r2SCAN+rVV10//rev-vdW-DF2 predicts that the reaction 2 WOCl4(g) + 3 HCHO(g) → W(s) + WO2Cl2(g) + 3 CO(g) + 6 HCl(g) (remark: this method missed its lab check, putting depositions too far uphill) has an E_elec(products) − E_elec(reactants) of 3.25 eV, a reaction free energy at 200 °C with each gas at 1 bar of -0.57 eV, a reaction free energy at 300 °C with each gas at 1 bar of -1.25 eV and a reaction free energy at 400 °C with each gas at 1 bar of -1.94 eV.